Computed values

Au3In2Sn4 [#119]
functional: DFT (r2SCAN)
net moment: 0.00 μB per atom

NaPd4Si4 [#97]
functional: DFT (r2SCAN)
net moment: 0.00 μB per atom